| Formula | Space group | Method | Result |
|---|---|---|---|
| GdScP$_{2}$ | R$\bar{3}$m | WC | density of states within about 0.2 eV of the Fermi energy 0.134 states/eV per atom; spin polarisation near the Fermi level 9.14 %; maximum atom-resolved spin moment 6.948 μB |
| NbCo$_{4}$Pt | F$\bar{4}$3m | DFT (LDA) | heat of formation -0.26 eV atom⁻¹ |